Calculated properties

1. ordered KI0.5Br0.5 in R-3m, no. 166: r2SCAN+rVV10 specific heat capacity at constant volume cV (T = 298 K) 0.344 kJ/(kg K)
2. V2TiO6 in Cm, no. 8: r2SCAN+U specific heat capacity at constant volume cV (T = 298 K) 0.661 kJ/(kg K)
3. CdCu2SiTeSe3 in Cm, no. 8: DFT (r2SCAN) specific heat capacity at constant volume cV (T = 298 K) 0.297 kJ/(kg K)
4. Tl2Ni(SO4)2·6H2O in P21/c: r2SCAN+U specific heat capacity at constant volume cV (T = 298 K) 0.540 kJ/(kg K)
5. Na2S2O6·2H2O in Pnma, no. 62: DFT (r2SCAN) specific heat capacity at constant volume cV (T = 298 K) 1.01 kJ/(kg K)
6. SnSiO3 in P2/c: DFT (r2SCAN) specific heat capacity at constant volume cV (T = 298 K) 0.447 kJ/(kg K)
7. ScY3S6 in R-3, no. 148: DFT (r2SCAN) specific heat capacity at constant volume cV (T = 298 K) 0.452 kJ/(kg K)
8. Mg4P6N12S in I-43m: DFT (r2SCAN) specific heat capacity at constant volume cV (T = 298 K) 0.688 kJ/(kg K)
9. NiZnMg14O16 in Pmmm, no. 47: r2SCAN+U specific heat capacity at constant volume cV (T = 298 K) 0.826 kJ/(kg K)
10. B1 BaSe: r2SCAN+rVV10 specific heat capacity at constant volume cV (T = 298 K) 0.226 kJ/(kg K)
11. AlCa3P3 in Cmce, no. 64: DFT (r2SCAN) specific heat capacity at constant volume cV (T = 298 K) 0.656 kJ/(kg K)
12. V2Ti4O9 in Cc, no. 9: r2SCAN+U specific heat capacity at constant volume cV (T = 298 K) 0.650 kJ/(kg K)
13. PbVO3Cl in Pnma: r2SCAN+rVV10 specific heat capacity at constant volume cV (T = 298 K) 0.349 kJ/(kg K)
14. Ba2Ni(OH)6 in P21/c: r2SCAN+U specific heat capacity at constant volume cV (T = 298 K) 0.557 kJ/(kg K)
15. Ga2Zn3CdAg2S8 in P1, no. 1: DFT (r2SCAN) specific heat capacity at constant volume cV (T = 298 K) 0.394 kJ/(kg K)
16. Y3FrF10 in Fm-3m, no. 225: DFT (r2SCAN) specific heat capacity at constant volume cV (T = 298 K) 0.451 kJ/(kg K)
17. CrVP2O8F2 in P-1, no. 2: r2SCAN+U specific heat capacity at constant volume cV (T = 298 K) 0.700 kJ/(kg K)
18. Sc2Ba3O5F2 in I4/mmm, no. 139: DFT (r2SCAN) specific heat capacity at constant volume cV (T = 298 K) 0.413 kJ/(kg K)
19. strontium fluorapatite (Sr5P3O12F): DFT (r2SCAN) specific heat capacity at constant volume cV (T = 298 K) 0.507 kJ/(kg K)
20. manganoblödite (Na2Mn(SO4)2·4H2O): r2SCAN+U specific heat capacity at constant volume cV (T = 298 K) 0.962 kJ/(kg K)
21. Ga2Ag2SeS3 in C2, no. 5: DFT (r2SCAN) specific heat capacity at constant volume cV (T = 298 K) 0.347 kJ/(kg K)
22. BaNbO2N in P4mm: DFT (r2SCAN) specific heat capacity at constant volume cV (T = 298 K) 0.361 kJ/(kg K)
23. K2NiO2 in I4/mmm: r2SCAN+U specific heat capacity at constant volume cV (T = 298 K) 0.643 kJ/(kg K)
24. Bi3LaS6 in P21/m, no. 11: r2SCAN+rVV10 specific heat capacity at constant volume cV (T = 298 K) 0.246 kJ/(kg K)